DFT results

r2SCAN meta-GGA run on Sc6NiGe2 [P-62m] finished: 400–700 nm absorption cross section per volume of a sphere in water in the small-particle limit = 16 μm²/μm³, 700–1350 nm absorption cross section per volume of a sphere in water in the small-particle limit = 6.8 μm²/μm³
r2SCAN meta-GGA run on In5Ga2Sn4 [C2/m, monoclinic] finished: 400–700 nm absorption cross section per volume of a sphere in water in the small-particle limit = 4.8 μm²/μm³, 700–1350 nm absorption cross section per volume of a sphere in water in the small-particle limit = 1.3 μm²/μm³
r2SCAN meta-GGA run on BaScMgPt2 [I-4m2, tetragonal] finished: 400–700 nm absorption cross section per volume of a sphere in water in the small-particle limit = 21 μm²/μm³, 700–1350 nm absorption cross section per volume of a sphere in water in the small-particle limit = 6.6 μm²/μm³
r2SCAN meta-GGA run on Mg4Ag2In3 [P-1, triclinic] finished: 400–700 nm absorption cross section per volume of a sphere in water in the small-particle limit = 7.5 μm²/μm³, 700–1350 nm absorption cross section per volume of a sphere in water in the small-particle limit = 2.0 μm²/μm³
r2SCAN meta-GGA run on ScCo6Si6 [P6/mmm, hexagonal] finished: 400–700 nm absorption cross section per volume of a sphere in water in the small-particle limit = 12 μm²/μm³, 700–1350 nm absorption cross section per volume of a sphere in water in the small-particle limit = 4.7 μm²/μm³
r2SCAN meta-GGA run on Gd3N2S [P-3m1, trigonal] finished: 400–700 nm absorption cross section per volume of a sphere in water in the small-particle limit = 9.4 μm²/μm³, 700–1350 nm absorption cross section per volume of a sphere in water in the small-particle limit = 22 μm²/μm³
r2SCAN meta-GGA run on TiTa6Nb5 [Immm, orthorhombic] finished: 400–700 nm absorption cross section per volume of a sphere in water in the small-particle limit = 17 μm²/μm³, 700–1350 nm absorption cross section per volume of a sphere in water in the small-particle limit = 3.6 μm²/μm³
r2SCAN meta-GGA run on BaNi3Sb2 [C2/m, monoclinic] finished: 400–700 nm absorption cross section per volume of a sphere in water in the small-particle limit = 22 μm²/μm³, 700–1350 nm absorption cross section per volume of a sphere in water in the small-particle limit = 9.0 μm²/μm³
r2SCAN meta-GGA run on Y8CN3S4 [R-3m, rhombohedral] finished: 400–700 nm absorption cross section per volume of a sphere in water in the small-particle limit = 13 μm²/μm³, 700–1350 nm absorption cross section per volume of a sphere in water in the small-particle limit = 25 μm²/μm³
r2SCAN meta-GGA run on Sr2Pt4Ga3As [P-4m2, tetragonal] finished: 400–700 nm absorption cross section per volume of a sphere in water in the small-particle limit = 25 μm²/μm³, 700–1350 nm absorption cross section per volume of a sphere in water in the small-particle limit = 4.2 μm²/μm³
r2SCAN meta-GGA run on CaCu2In5 [Immm] finished: 400–700 nm absorption cross section per volume of a sphere in water in the small-particle limit = 10 μm²/μm³, 700–1350 nm absorption cross section per volume of a sphere in water in the small-particle limit = 2.7 μm²/μm³
r2SCAN meta-GGA run on Pd3SnTe [Pmc21, orthorhombic] finished: 400–700 nm absorption cross section per volume of a sphere in water in the small-particle limit = 22 μm²/μm³, 700–1350 nm absorption cross section per volume of a sphere in water in the small-particle limit = 4.9 μm²/μm³
r2SCAN meta-GGA run on Sc4CO2N [I4/mmm, tetragonal] finished: 400–700 nm absorption cross section per volume of a sphere in water in the small-particle limit = 16 μm²/μm³, 700–1350 nm absorption cross section per volume of a sphere in water in the small-particle limit = 20 μm²/μm³
r2SCAN meta-GGA run on Y2PtAl6Ge4 [R-3m] finished: 400–700 nm absorption cross section per volume of a sphere in water in the small-particle limit = 12 μm²/μm³, 700–1350 nm absorption cross section per volume of a sphere in water in the small-particle limit = 5.7 μm²/μm³
r2SCAN meta-GGA run on AgAu6Al2 [Amm2, orthorhombic] finished: 400–700 nm absorption cross section per volume of a sphere in water in the small-particle limit = 19 μm²/μm³, 700–1350 nm absorption cross section per volume of a sphere in water in the small-particle limit = 3.1 μm²/μm³
r2SCAN meta-GGA run on La2IrPt4Ga3 [P-4m2, tetragonal] finished: 400–700 nm absorption cross section per volume of a sphere in water in the small-particle limit = 20 μm²/μm³, 700–1350 nm absorption cross section per volume of a sphere in water in the small-particle limit = 4.8 μm²/μm³